Crystal, Space group, Case, Functional, Remark, Result
HfNb₃O₈, No. 65, +1.6% uniaxial strain parallel to [100], MACE-MPA-0 (machine-learned potential), -, E(ε) − E(0) 2.885 meV atom⁻¹; stress along the uniaxial loading direction (positive for tension) 4.676 GPa
Fe₁₄CoNi, No. 65, "+2% (001) biaxial strain, out-of-plane dimension fixed", DFT-PBEsol, doubtful, E(ε) − E(0) 10.96 meV atom⁻¹
ideal beta-cristobalite germania, -, -1% biaxial strain parallel to (110), DFT-PBEsol, doubtful, E(ε) − E(0) 2.384 meV atom⁻¹
ordered In₀.₅Ga₀.₅Se, No. 23, +0.75% biaxial strain parallel to (001), DFT-PBEsol, -, E(ε) − E(0) 0.531 meV atom⁻¹; average in-plane stress (tensile positive) 0.530 GPa
In₃GaN₃As, No. 38, "+4.5% shear, axes [001] and [100]", revPBE+D3(BJ), -, E(ε) − E(0) 5.544 meV atom⁻¹; σ_shear 2.298 GPa
CaIn2, P63/mmc, +0.5% biaxial strain in the (10-10) plane, PET-OMat-S (machine-learned potential), -, E(ε) − E(0) 0.303 meV atom⁻¹; average in-plane stress (tensile positive) 0.349 GPa
ordered Mg₀.₅Zn₀.₅Se, No. 123, "+6.75% shear, axes [110] and [001]", DFT-PBEsol, -, E(ε) − E(0) 11.23 meV atom⁻¹; σ_shear 2.653 GPa
In₃PAsSb, No. 8, -1.2% biaxial strain parallel to (001), DFT-PBE, -, E(ε) − E(0) 2.233 meV atom⁻¹; average in-plane stress (tensile positive) -0.980 GPa
ordered Hg₀.₅Zn₀.₅Se, No. 156, "+3% shear, axes [112̄0] and [11̄00]", MACE-MPA-0+D3(BJ) (machine-learned potential), -, E(ε) − E(0) 0.929 meV atom⁻¹; σ_shear 0.386 GPa
Pb₆CdZnSe₈, No. 10, +3% biaxial strain parallel to (001), DFT-PBE, -, E(ε) − E(0) 5.696 meV atom⁻¹; average in-plane stress (tensile positive) 1.052 GPa
rutile vanadium dioxide, No. 136, +1.2% uniaxial strain parallel to [001], SevenNet-0 (machine-learned potential), -, E(ε) − E(0) 0.642 meV atom⁻¹; stress along the uniaxial loading direction (positive for tension) -1.268 GPa
ordered Ge₀.₅Si₂.₅N₄, No. 6, -3% biaxial strain parallel to (001), PET-OMAD-S+D3(BJ) (machine-learned potential), -, E(ε) − E(0) 26.21 meV atom⁻¹; average in-plane stress (tensile positive) -13.52 GPa
HgZnSeTe, No. 156, "+3% (112̄0) biaxial strain, out-of-plane dimension fixed", DFT-PBEsol, -, E(ε) − E(0) 16.97 meV atom⁻¹; average in-plane stress (tensile positive) 3.074 GPa
CoRh₂CuAl₈, No. 65, -1% biaxial strain parallel to (100), CHGNet 0.3.0 (machine-learned potential), -, E(ε) − E(0) 1.390 meV atom⁻¹; average in-plane stress (tensile positive) -1.355 GPa
SnGeSiN₄, No. 6, "+2% (001) biaxial strain, out-of-plane dimension fixed", PET-OMAD-S (machine-learned potential), -, E(ε) − E(0) 11.58 meV atom⁻¹; average in-plane stress (tensile positive) 6.974 GPa
ordered Si₀.₃₇₅Ge₀.₆₂₅, No. 8, +0.5% biaxial strain parallel to (001), GFN1-xTB (tight binding), -, E(ε) − E(0) 0.456 meV atom⁻¹; average in-plane stress (tensile positive) 0.626 GPa
ordered W₀.₅Mo₀.₅Si₂, No. 3, "+2% (001) biaxial strain, out-of-plane dimension fixed", DFT-PBEsol, -, E(ε) − E(0) 17.95 meV atom⁻¹; average in-plane stress (tensile positive) 10.44 GPa
scheelite-type zirconium germanate, -, +0.75% uniaxial strain parallel to [001], SevenNet-l3i5 (machine-learned potential), -, E(ε) − E(0) 0.394 meV atom⁻¹; stress along the uniaxial loading direction (positive for tension) 1.537 GPa
MnP-type nickel monosilicide, -, +1.2% uniaxial strain parallel to [001], CHGNet 0.3.0 (machine-learned potential), doubtful: it relaxed to a cell whose proportions differ from the given one's by over 8%, E(ε) − E(0) 0.280 meV atom⁻¹; stress along the uniaxial loading direction (positive for tension) 0.658 GPa
CdZn₄S₄Te, No. 160, "+2% (0001) biaxial strain, out-of-plane dimension fixed", Stillinger-Weber (force field), -, E(ε) − E(0) 13.24 meV atom⁻¹; average in-plane stress (tensile positive) 4.428 GPa
ilmenite-type MnSnO3, R-3, -3% biaxial strain in the (0001) plane, rigid-ion Morse (force field), -, E(ε) − E(0) 21.81 meV atom⁻¹; average in-plane stress (tensile positive) -9.930 GPa
delta-tungsten mononitride, -, +2.4% biaxial strain parallel to (0001), PET-MAD-S 1.6 (machine-learned potential), -, E(ε) − E(0) 17.73 meV atom⁻¹; average in-plane stress (tensile positive) 11.23 GPa
TiMoCoAl, No. 47, +3% biaxial strain parallel to (010), EAM (force field), doubtful: it relaxed to a cell whose proportions differ from the given one's by over 8%, E(ε) − E(0) 16.90 meV atom⁻¹; average in-plane stress (tensile positive) 5.527 GPa
BiSbTe₃, -, "atomically thin sheet, strained -0.75% along both in-plane axes", PBE+D3, -, E(ε) − E(0) 0.999 meV atom⁻¹; mean in-plane 2D stress (positive = tensile) -0.648 N/m